Computed values

A C_{i}^0 center in C2Hf3Sb (space group P63/mmc) (36-atom simulation cell) was studied in HSEsol, where its density of states within about 0.4 eV of the Fermi level equals 0.259 states/eV per atom.
Within HISS, a nanosheet of ordered Hf0.8Zr0.2Se2 (space group C2/m) (2-layer) is found to have an ionization potential of 6.4 eV.
Within optB88-vdW, a (010)-oriented AlN2Y surface (space group Pna21) (10.5 Å thick) is found to have an electron affinity of 1.7 eV.
Within HISS, PtZn8 (space group I4/mmm) is found to have a density of states within about 0.4 eV of the Fermi level of 0.201 states/eV per atom.